Within HSE06@PBE, Ge3Si3N8 [Cc] is found to have a computed smallest direct gap of 5.101 eV.